RPBE on r²SCAN+rVV10 geometries run on a shorted capacitor of polar (Pca21) Hf0.5Zr0.5O2 (001) between Si-ended CoSi2(001) electrodes, 8 cation planes thick, ordered alloy, fluorite-type CoSi2 strained to fit the film, abrupt single-domain model, polarization counted from cubic fluorite, with 1/2 O removed for each outermost cation at its top interface (remark: not checked against measurements; the electrode is strained by up to 5.1%; such voltages were far off in lab checks, mostly with the wrong sign) finished: (φn^top − φn^bottom)/e at zero displacement field = -0.01 V
r²SCAN+rVV10 run on P_N substitutional defect at the 180° DW on (21-30) in wz-GaN, IDB* wall with one kink per 2.5 unit cells, moving by kink propagation, q = 0, wall area per defect 87 Å² (remark: not checked against measurements) finished: energy barrier for the domain wall to step through the defect in the easier direction = 0.981 eV, energy barrier for the domain wall to step through the defect in the harder direction = 0.988 eV, Ea for domain-wall motion past the defect (overall, easy direction) = 1.284 eV, overall activation energy for the domain wall to cross the defect, harder direction = 1.315 eV, Eb of the pristine domain wall (same wall area) = 1.138 eV
ωB97X-D3(BJ) run on ligand-exchange intermediate for RuHCl(CO)3(g) + BH3(g) → RuH2(CO)3(g) + BH2Cl(g), singlet, with both the reactant and the product bonds finished: entropy relative to the separated reactants at 298 K and 1 bar = -159.8 J/(mol K), additional inter-reactant Ru–B bond distance = 2.46 angstrom, MBO of the extra Ru–B bond between the two reactants = 0.22, overall charge on the first reactant's atoms by Hirshfeld (stockholder) partitioning = 0.23 e
harmonic transition-state theory on rev-vdW-DF2 run on the reaction Rh(CH2CHCHCH2)(Cp)* → Rh(CH2CHCCH2)(Cp)* + H* on Rh(211) precovered with 7.9 O per nm², 1.78 nm² cell (remark: this method missed its lab check on clean surfaces' barriers; the surface itself rearranges; the layer rearranges into a higher form than its reference, and a lower one may exist; may be too fast, as any rise to the separated fragments isn't counted) finished: log10(kf/s⁻¹) at 200 °C = 3.7, log10(kf/s⁻¹) at 300 °C = 5.5, log10(kf/s⁻¹) at 400 °C = 6.8, log10(sr) at 300 °C, with sr the reactive sticking coefficient without blocking by the layer = 0.0
r²SCAN molecular dynamics run on Sb2Te3, struck Te lattice atom, quintuple-layer tetradymite, 3 bonded Sb, 140 atoms at 0 K with the r2SCAN+rVV10 lattice, PKA direction roughly 3° from [000-1], 121° from pointing at a bonded neighbour, its line passing 2.2 Å from the Sb atom 4.8 Å ahead (remark: not checked against measurements) finished: stored energy E_stored of the relaxed displacement damage from a primary knock-on atom of 10.9 eV = 2.65 eV, stored energy E_stored of the relaxed displacement damage from a primary knock-on atom of 11.9 eV = 4.72 eV
harmonic transition-state theory on r²SCAN+rVV10//rev-vdW-DF2 run on release of N,N'-dimethylacetamidinate from adsorbed Al(Me-amd)(CH3)2 as Me-amd*, leaving Al(CH3)2*, on Al/Sc-terminated Al3Sc(111), Me-amd: N,N'-dimethylacetamidinate (remark: the same calculation in rev-vdW-DF2 missed its lab check on barriers) finished: log10 of the reaction probability per incident gas molecule at 300 °C = -0.3
G0W0@ωB97X-D3(BJ)//ωB97X-D3(BJ) run on gaseous InMe(vinyl), name: methyl(vinyl)indium (remark: not checked against measurements) finished: vertical ionization energy from occupied level 13 (counted from the HOMO, degenerate levels as one) = 23.7 eV, vertical ionization energy from occupied level 14 (counted from the HOMO, degenerate levels as one) = 24.1 eV, vertical ionization energy from occupied level 15 (counted from the HOMO, degenerate levels as one) = 24.2 eV
harmonic transition-state theory on RPBE//rev-vdW-DF2 run on loss of one H atom from adsorbed CH3N(CH3)CH2CH2 to the surface, forming CH3N(CH3)CHCH2* and H*, on Al-terminated Ni2Al3(10-11) (remark: the barrier may be too low, as DFT didn't follow the whole path) finished: log10(kf/s⁻¹) at 200 °C = 4.4, log10(kf/s⁻¹) at 300 °C = 6.2, log10(kf/s⁻¹) at 400 °C = 7.5, log10 of the reverse rate constant in s⁻¹ at 300 °C, per site at unit coverages = 5.1
CCSD(T) with measured sublimation enthalpies and rev-vdW-DF2's formation energy of the solid run on reaction 5 Mo(N(CH3)2)4(g) + 3/2 Si2H6(g) → Mo5Si3(s) + 29/2 HN(CH3)2(g) + 11/2 CH3NCH2(g) finished: reaction enthalpy ΔH at T = 298 K = -9.05 eV
optB86b-vdW run on bilayer of GaSe-type GaInSe2 (Se-In-Ga-Se from the bottom) on SnSe2 in AbC BaaB stacking, stacking sequence read from the bottom up, capital letters denote anions, lattice-matched by strain (remark: not checked against measurements) finished: ΔV (top vacuum − bottom vacuum) = 253.5 mV, interlayer shear mode of rigid layers = 13.1 cm⁻¹, ω_LBM (rigid layers) = 24.4 cm⁻¹
r²SCAN+rVV10//rev-vdW-DF2 run on elementary step SiH2I2* → SiHI2* + H* on the Si termination of tetragonal WSi2(112) at 8.0 nm⁻² Cl precoverage, slab area 1.24 × 10⁻¹⁴ cm² per cell (remark: the same calculation in rev-vdW-DF2 missed its lab check on clean surfaces' barriers; the layer has a lower arrangement that the search missed; the surface itself rearranges; counts from the reactant's rearranged layer; the top may be too high, as its layer is in a higher form than the reactant's; may include a further rebuilding of the surface; no saddle was found on the path) finished: highest energy on the proposed pathway, relative to the vapor-phase reactant = 1.08 eV, adsorbate-induced change in the proposed pathway's maximum energy with respect to the clean surface (gas reference) = 1.50 eV
optB88-vdW//rev-vdW-DF2 run on loss of one H atom from adsorbed CHC to the Ir(100) surface, leaving C2* and H* (remark: the same calculation in rev-vdW-DF2 missed its lab check) finished: barrier height from the adsorbed reactant to the transition state = 1.35 eV
r²SCAN-D4//ωB97X-D3(BJ) run on gas-phase reaction MoO2(acac)2 + SiH3NHSiH3 → MoO(N(SiH3)2)(acac)2(OH), second reactant: a molecular model of an imide bridge; surface modeled: silicon nitride; acac: acetylacetonate (remark: not checked against measurements; part of the path wasn't followed, so the barrier may be higher) finished: 298 K activation enthalpy for the singlet channel measured from the separated-reactant asymptote = 96.4 kJ/mol
DFT (r2SCAN) run on amorphous Ga-Zn-O with Ga:Zn = 5:1, Ga atom (bonded to 6 O; 3.35 Å from the defect) at interstitial H (charge -1; as H on metal; nearest metals Ga at 1.5 Å, Zn at 2.2 Å, Ga at 2.7 Å, Ga at 3.0 Å and Ga at 3.3 Å) (remark: such values missed their lab check; a learned potential made the glass; usually not the lowest form at this charge; includes a lasting rearrangement of the glass) finished: ⁷¹Ga quadrupole coupling constant (C_Q) = 23.6 MHz, asymmetry ηQ of the quadrupole coupling tensor = 0.44
HISS run on 4H-SiC [P63mc], interstitial H next to interstitial O, net spin 1 μB at charge 0 and 0 μB at charge -1, in a metastable form at charge -1 (remark: one charge is never the lowest (negative U); such barriers missed their lab check, and real ones can be far lower) finished: classical barrier for electron capture at charge state 0 (configuration-coordinate diagram) = 0.11 eV, Marcus electron-capture barrier, q = 0 = 0.09 eV
DFT (r2SCAN) run on Si at the Σ9 (221)[1-10] symmetric tilt grain boundary in bcc W, substituting for W, 1.11 solute atoms per nm² finished: minimum Si-W distance = 2.44 angstrom, q_Bader(Si solute) = -0.58 e, normal expansion relative to the clean grain boundary = -0.05 angstrom
PBEsol ΔSCF on HSE06 geometries run on SiO2-covered 4H-SiC(1-100), Si atom (bonded to 3 C at 1.89 to 1.95 Å and 1 Si at 2.51 Å; 1.5 Å from the defect's centre; 1.1 Å into the 4H-SiC from the interface) at an O vacancy (charge 0; 0.3 Å into the amorphous SiO2 from the interface) in a stack (remark: atoms' shifts narrowly missed their lab check; one small model of the interface; the frozen core made Si's shifts 12% too large in test molecules) finished: ΔEB(Si 2p) relative to the same atom in the defect-free system = -0.52 eV, Si 2p binding-energy shift excluding final-state screening, vs. the same atom with no defect = -0.12 eV, final-state (screening) contribution to the Si 2p binding energy shift relative to the same atom in the defect-free structure = -0.40 eV
r²SCAN+rVV10 run on Si(100)-(2×1), with one F on each dimer atom, etch step Br(g) → Br (on its neighbour Si), with the surface's Si-Si parted (the first reaction of Br• near the Si-Si dimer bond of (*Si)2(*SiF)SiF), 1.18 nm² cell (remark: this method missed its lab check on barriers; a barrierless path may exist; a lower path may exist; another bond may react more easily; its electronic state is in doubt; other bonds change too; semilocal DFT tends to lower or remove radicals' barriers; the etchant has already bound at the start; the path was followed in a higher electronic state; the saddle covers only part of the step; the saddle may be that of another motion) finished: energy barrier for the back reaction = 0.28 eV
optB88-vdW//rev-vdW-DF2 run on Pt(C2H4)F5(ads) → PtF5(ads) + C2H4(ads) on Pt(111) (remark: this method puts whole depositions too far uphill) finished: ΔrE for separately adsorbed species = -0.36 eV
DFT (r2SCAN) run on amorphous In-Ga oxide (In:Ga = 1:2), In atom (bonded to 5 O; to 6 O without the defect; 2.90 Å from the defect) at interstitial H (charge -1; as a hydroxyl; nearest metals Ga at 2.4 Å, Ga at 2.6 Å, In at 2.7 Å, Ga at 2.9 Å and In at 2.9 Å) (remark: such values missed their lab check, which had only other elements; a learned potential made the glass; metals trap two of the electrons, and in HSE06 such forms are almost never as stable as charge +1; includes a lasting rearrangement of the glass) finished: ¹¹⁵In nuclear quadrupole coupling constant (C_Q) = 384 MHz, asymmetry ηQ of the quadrupole coupling tensor = 0.46
r²SCAN+rVV10 run on 6L WSe2 (AbA/BcB/CaC/AbA/BcB/AbA), stacking written from the bottom layer up, anion sites capitalized (remark: not checked against measurements) finished: interlayer E_bind (per interface) = 21.93 meV/Å^2
DFT (r2SCAN) run on B on Si's site with added H near the interface of Si4O5N2 on Si(001), 1.1 Å into the Si from interface 1 (remark: one site in one model; not checked against measurements) finished: energy of passivation with H2 molecules as the source or sink of atoms (EF midway between the Si VBM and CBM, negative if exothermic) = -1.00 eV
r²SCAN+rVV10 run on amorphous SiOCN with 11% H (modelled as Si40O40N18C10H14), reaction Si-C + CH3OH → Si-OCH3 + H-C of one molecule with one Si-C bond, at one 1.88 Å bond picked as typical, with the attacked Si bonded to 2 O, 1 N and 1 C, and the leaving C to 2 H and 2 Si at angles of 106°, 106° and 129° to the bond, with the molecule beside it, before it reacts (remark: the glass is a bond-switching model) finished: Bader charge on Si at the site of attack = 3.10 e, Bader charge q(C) of the leaving atom = -1.50 e, Bader charge of the oxygen from the molecule = -1.18 e, Bader charge on the transferred H atom = 0.62 e
DD-RSH-CAM run on Al7ScN8 [Cm], Er dopant on a Sc site, chemically ordered alloy finished: no-phonon line energy for electron trapping by the defect in charge state +1 = 4.99 eV, E_rel (e⁻ capture at q = +1) = 0.84 eV, mean phonon energy ħω for electron capture at q = +1 = 72 meV, Huang–Rhys factor (lower bound) for electron capture in the +1 charge state = 11.7, classical ΔEb for nonradiative electron capture at charge +1 = 5.17 eV, photoluminescence peak energy for radiative recombination of a conduction-band electron with the defect in charge state +1 = 4.16 eV
PBE0-D3(BJ)/SMD//B3LYP-D4 with no outer waters run on aqueous conversion of [Ti(SO4)2(H2O)4] (pentagonal bipyramidal, singlet, ligand bound by 3 sulfuryl O) to [Ti(HSO4)(SO4)(OH)(H2O)3] (octahedral, singlet, ligand bound by 2 sulfuryl O, protonated at sulfuryl O), balanced by liquid water; ligand, in any protonation state: sulfate (remark: not checked against measurements) finished: standard Gibbs energy change at 25 °C = -20.4 kJ/mol
DFT (r2SCAN) run on AlRh [Pm-3m], V_Rh–I complex, I coordinated by 8 Al and 6 Rh, vacancy formation energy included, I referenced to I2 gas and removed Rh to elemental Rh (remark: not checked against measurements) finished: solution energy without ZPE correction = 8.10 eV, heat of solution with zero-point correction = 8.12 eV
LAK on r²SCAN geometries run on amorphous In-Zn-O with In:Zn = 5:1, O atom (bonded to 4 In; 3.06 Å from the defect) at interstitial H (charge -1; as H on metal; nearest metals In at 1.8 Å, In at 2.3 Å, In at 2.4 Å, In at 3.6 Å and In at 3.7 Å) (remark: such values missed their lab check; a learned potential made the glass; usually not the lowest form at this charge; includes a lasting rearrangement of the glass) finished: oxygen-17 quadrupolar coupling C_Q = 1.84 MHz
DFT (r2SCAN) run on NbN [Fm-3m], under a constant hydrostatic pressure of 4 GPa, in tension along [100], other stresses relaxed, stress and strain counted from the hydrostatic state (remark: in r2SCAN the structure is unstable, or nearly so, even before it's strained) finished: lateral strain normal to both the tensile axis and [010] at 1% elongation = -0.2 %, lateral strain normal to both the tensile axis and [010] at 2.5% elongation = -0.4 %, lateral strain normal to both the tensile axis and [010] at 5% elongation = -0.8 %, lateral strain normal to both the tensile axis and [010] at 7.5% elongation = -1.3 %, lateral strain normal to both the tensile axis and [010] at 10% elongation = -1.7 %, lateral strain normal to both the tensile axis and [010] at 12.5% elongation = -2.1 %
binary-encounter-Bethe (BEB) theory on G0W0 levels//ωB97X-D3(BJ) run on gaseous IF2, name: iodine difluoride (remark: this method missed its lab check) finished: maximum total ionisation cross section by electron impact = 6.86 Å²
optB86b-vdW on r²SCAN geometries run on TiSi [Pnma], Ca dopant on a Ti site, element-rich limits at μi = μi(pure element) or where a vacancy formation energy reaches zero, other compounds neglected (remark: not checked against measurements) finished: Ca impurity formation energy in the Ti-rich limit, referenced to bulk Ca = 2.16 eV, Ca impurity formation energy in the Si-rich limit, referenced to bulk Ca = 0.62 eV
hybrid DFT (HSE06) run on TiZrPb2O6 [R3m], K dopant on a Zr site (remark: this charge state isn't settled) finished: closest potassium–oxygen distance, charge state +1 = 2.39 angstrom, off-centre displacement of the K atom at charge +1 = 0.68 angstrom, closest potassium–oxygen distance, charge state -1 = 2.48 angstrom, off-centre displacement of the K atom at charge -1 = 0.91 angstrom, closest potassium–oxygen distance, charge state -3 = 2.30 angstrom, off-centre displacement of the K atom at charge -3 = 0.21 angstrom
DFT (r2SCAN) run on ZrB2 [P6/mmm], vacancy-mediated Ta diffusion, on the Zr sublattice, in a pair with one Zr vacancy (remark: not checked against measurements; may not be converged with the cell's size) finished: solute–vacancy binding enthalpy at 0 K (positive when the pair is bound) = 0.37 eV